A nanosheet of WRe2S3Se3 (both in-plane lattice constants changed by -1%) was studied in HSE06@PBE (remark: doubtful), where its electron affinity equals 4.03 eV.
Within SCAN, a nanosheet of HfTiS2Se2 (uniaxial strain of +1.5% parallel to the shortest primitive vector) is found to have an electron affinity of 5.43 eV.
Within HSE03, a nanosheet of germanium(II) selenide is found to have an electron affinity of 3.21 eV.
A nanosheet of PdPtSe2S2 (uniaxial strain of +2.25% parallel to the shortest primitive vector) was studied in HSE06@PBE, where its electron affinity equals 4.03 eV.
A nanosheet of PTeAsSe2 (uniaxial ΔL/L0 = +1.5% along the in-plane direction orthogonal to a shortest lattice vector) was studied in revPBE+D3(BJ) (remark: doubtful), where its electron affinity equals 4.53 eV.
A nanosheet of VW2S3Se3 was studied in r2SCAN (remark: doubtful), where its electron affinity equals 5.66 eV.
Within PBEsol, a nanosheet of copper monobromide (in the unit cell of CuI) is found to have an electron affinity of 3.77 eV.
Within r2SCAN, a nanosheet of gallium monoselenide is found to have an electron affinity of 3.58 eV.
A sheet of PbO was studied in PBE0, where its electron affinity equals 1.39 eV.
A sheet of YInTe2Cl2 (+2.4% biaxial strain in its plane) was studied in PBEsol (remark: doubtful), where its electron affinity equals 4.07 eV.
A nanosheet of indium(II) selenide (uniaxial strain of +4% parallel to the shortest primitive vector) was studied in rSCAN, where its electron affinity equals 3.87 eV.
A nanosheet of SrBiS2F was studied in LDA, where its electron affinity equals 4.66 eV.